Calculated properties

According to DFT-LDA, CoNi2 in I4/mmm (+1% biaxial strain in the (001) plane, other dimensions held) has a D(E) averaged from about 0.2 eV below to about 0.2 eV above EF of 1.056 states/eV per atom, an average vF of 3.238 10⁵ m/s, a spin polarization near the Fermi level of -69.79 % and a maximum spin magnetic moment on a single atom of 1.790 Bohr magnetons.